With RPBE, we obtain for a regular Hf-O bond near the interface of amorphous HfO2 on amorphous InGa3Zn2O8 (3.0 Å into the amorphous HfO2 from interface 1, total charge 0, reaction: Hf-O + H2O → Hf-OH + H-O) (remark: one path at one site in one model; may include a change elsewhere in the stack; the products have a lower arrangement; not checked against measurements) an energy of the final state relative to the neutral site alone and H2O in the gas of 1.56 eV.